{"formula": "T2-MgAl2C2", "sg": "P-3m1", "xc": "G₀W₀@r²SCAN", "computed difference between the direct and fundamental G0W0 band gaps without excitonic effects [eV]": 1.31}
{"formula": "ordered Hf₀.₅Zr₀.₅O₂", "sg": "P2₁/c, #14", "xc": "G₀W₀@r²SCAN", "computed difference between the direct and fundamental G0W0 band gaps without excitonic effects [eV]": 0.00}
{"formula": "aluminum hafnium oxide Al₄HfO₈", "sg": "C2/m, #12", "xc": "G₀W₀@r²SCAN", "computed difference between the direct and fundamental G0W0 band gaps without excitonic effects [eV]": 0.06}
{"formula": "AlSiCN", "sg": "P3m1, #156", "xc": "G₀W₀@r²SCAN", "computed difference between the direct and fundamental G0W0 band gaps without excitonic effects [eV]": 0.91}
{"formula": "BaGa₂SiS₆", "sg": "P1, #1", "xc": "G₀W₀@r²SCAN", "computed difference between the direct and fundamental G0W0 band gaps without excitonic effects [eV]": 0.13}
{"formula": "calcium beryllium oxide CaBeO₂", "sg": "I4̄2d, #122", "xc": "G₀W₀@r²SCAN", "computed difference between the direct and fundamental G0W0 band gaps without excitonic effects [eV]": 0.00}
{"formula": "K2Mg2Si2O7", "sg": "P-31m", "xc": "G₀W₀@r²SCAN", "computed difference between the direct and fundamental G0W0 band gaps without excitonic effects [eV]": 0.00}
{"formula": "Ag₃PSe₄", "sg": "Pmn2₁, #31", "xc": "G₀W₀@r²SCAN", "computed difference between the direct and fundamental G0W0 band gaps without excitonic effects [eV]": 0.20}
{"formula": "yttrium aluminum oxide YAl₃O₆", "sg": "C2/c, #15", "xc": "G₀W₀@r²SCAN", "computed difference between the direct and fundamental G0W0 band gaps without excitonic effects [eV]": 0.29}